Calculated properties

| Formula | Space group | System | Theory | Result |
|---|---|---|---|---|
| ScNb₂Pd₉ | P4/mmm | - | r2SCAN | nearest-neighbour Nb–Pd distance 2.74 Å; Pd–Pd nearest-neighbor distance 2.77 Å; nearest-neighbour Sc–Pd distance 2.79 Å |
| KCuO | I4/mmm | - | r2SCAN | second-order elastic constant C11 63.2 GPa; second-order elastic constant C12 29.4 GPa; second-order elastic constant C13 17.4 GPa; second-order elastic constant C33 65.3 GPa; second-order elastic constant C44 9.0 GPa; second-order elastic constant C66 23.6 GPa |
| Cu₂AuF₈ | P1̄ | - | r2SCAN+rVV10 | formation energy -1.53 eV per atom |
| Rb₆PbBr₈ | R3̄ | - | r2SCAN shifted to the HSE06 gap with spin–orbit coupling | refractive index in the long-wavelength limit 1.75; electronic part of the relative permittivity (εel) 3.06; n(589 nm) 1.80; optical anisotropy Δn in the long-wavelength limit 0.005; optical anisotropy Δn (589 nm) 0.007; Abbe number 20 |
| Ti₂Pt₂GaBi | I4̄2d | - | r2SCAN | computed Eg^dir 0.90 eV; computed Eg^SOC 0.80 eV |
| Ba₅In | P4/mmm | - | r2SCAN | nearest-neighbour Ba–In distance 3.65 Å; Ba–Ba nearest-neighbor distance 4.10 Å |
| La₅Sn₃I | P6₃/mcm | - | r2SCAN | average interband dielectric loss factor ε″ over the 800–2500 nm band 21 |
| MnAlSi | P4/nmm | - | r2SCAN | bulk elastic modulus 135 GPa |
| SmCuSi | P6₃/mmc | - | r2SCAN | main component Vzz of the EFG tensor at Cu 7.93 ×10²¹ V/m²; asymmetry parameter of the electric field gradient at Cu 0.00; unsigned quadrupole coupling constant (QCC) of Cu 42.2 MHz; highest nuclear quadrupole resonance frequency of copper 21.1 MHz; main component Vzz of the EFG tensor at Si -0.09 ×10²¹ V/m²; asymmetry parameter of the electric field gradient at Si 0.00 |
| BaPdZn | P2₁3 | - | r2SCAN | D(EF) 0.68 per eV per atom |
| Cs₂AgBi | Cmcm | - | r2SCAN+rVV10 | cell volume per atom 42.5 Å³ per atom |
| Ta2NiRu | I4/mmm | - | r2SCAN | density of states at the Fermi level with spin-orbit coupling 0.63 per eV per atom; cohesive energy per atom with spin-orbit coupling (SOC) 6.68 eV per atom |
| HfZr2Sn4Sb2 | C2 | - | r2SCAN | imaginary part of the interband dielectric function at 0.5 eV 65; imaginary part of the interband dielectric function at 0.75 eV 47; imaginary part of the interband dielectric function at 1 eV 39; imaginary part of the interband dielectric function at 1.25 eV 36; imaginary part of the interband dielectric function at 1.5 eV 33; imaginary part of the interband dielectric function at 2 eV 30 |
| NiPdAu | Cmcm | - | r2SCAN | local magnetic moment on Ni 0.89 μ_B; local magnetic moment on Pd 0.17 μ_B |
| Ta₄Ru₅Sn | P4/mmm | Mössbauer hyperfine parameters of 119Sn | r2SCAN | δ(Sn) relative to CaSnO₃ or SnO₂ 1.31 mm/s; tin quadrupole splitting Δ 0.56 mm/s; main component Vzz of the EFG tensor at Sn -6.75 ×10²¹ V/m²; asymmetry parameter of the electric field gradient at Sn 0.00 |
| β-UO₂(SO₄) | P2₁/c | - | r2SCAN | nearest-neighbour S–O distance 1.47 Å; nearest-neighbour U–O distance 1.75 Å |
| BaTb₂O₄ | Pnma | - | r2SCAN shifted to the HSE06 gap | index of refraction for a-polarized light (589 nm) 1.98; n (E ∥ b, λ = 589 nm) 2.01; refractive index along the c axis at 589 nm 1.99 |
| Zr2Ni3PtSi4 | P-4m2 | - | r2SCAN | real part ε1 of the complex permittivity for 633 nm light 11; ε″(633 nm) 20 |
| CsAgCl3 | I4/mmm | - | r2SCAN+rVV10 | Bader partial charge averaged over Cs sites 0.87 e; Bader partial charge averaged over Ag sites 0.83 e; Bader partial charge averaged over Cl sites -0.57 e |
| Y₃MgIr₂PdZn₂ | Amm2 | - | r2SCAN | second-order elastic constant C11 133 GPa; second-order elastic constant C12 94.7 GPa; second-order elastic constant C13 92.9 GPa; second-order elastic constant C22 143 GPa; second-order elastic constant C23 71.8 GPa; second-order elastic constant C33 146 GPa |
| Ca₂HgCl₆ | C2/m | - | r2SCAN+rVV10 | effective mass of electrons 0.62 m0 |
| La2ZnTi2O8 | P-4m2 | - | r2SCAN | cell volume per atom 13.3 Å³ per atom |
| CaAgF₅ | P1̄ | - | HSE06 | computed band-gap energy 2.96 eV |
| CrN | P6₃/mmc | - | r2SCAN | second-order elastic constant C11 474 GPa; second-order elastic constant C12 115 GPa; second-order elastic constant C13 112 GPa; second-order elastic constant C33 704 GPa; second-order elastic constant C44 156 GPa |
| LiLuCu₂As₂ | P3̄m1 | - | r2SCAN | highest nuclear quadrupole resonance frequency of arsenic 2.81 MHz |
| Sc2MnCo3 | P63/mmc | - | r2SCAN | average interband dielectric loss factor ε″ over the 800–2500 nm band 47 |
| C11H11N3O3 | P21 | - | r2SCAN+rVV10 | electron DOS mass mde 25 m0; effective density of states in the conduction band at 300 K 3.2e+21 cm⁻³; energy separation to the next conduction band 0.00 eV; valence-band hole effective mass 22 m0; mdh* 15 m0; effective density of states in the valence band at 300 K 1.4e+21 cm⁻³ |
| MnTiSnO₆ | P4₂nm | Mössbauer hyperfine parameters of 119Sn | r2SCAN | δ(Sn) relative to CaSnO₃ or SnO₂ 0.09 mm/s; tin quadrupole splitting Δ 0.40 mm/s; main component Vzz of the EFG tensor at Sn -4.48 ×10²¹ V/m²; asymmetry parameter of the electric field gradient at Sn 0.74 |
| LaCo4Ga6 | P-6m2 | - | r2SCAN | D(EF) 0.61 per eV per atom |
| La₄AgAl | P2₁/m | - | r2SCAN | Al 3p PDOS per atom integrated over occupied states 2.0; occupied Al 3p band centre relative to EF -1.33 eV |
| Sc3MnGa3 | C2/m | - | r2SCAN | second-order elastic constant C44 70.4 GPa; second-order elastic constant C55 53.3 GPa; second-order elastic constant C66 59.8 GPa; second-order elastic constant C15 3.3 GPa; second-order elastic constant C25 -1.4 GPa; second-order elastic constant C35 4.9 GPa |
| Mo2NiB2 | P4/mbm | - | r2SCAN | worst-axis ρ0λ 14.0 ×10⁻¹⁶ Ω m² |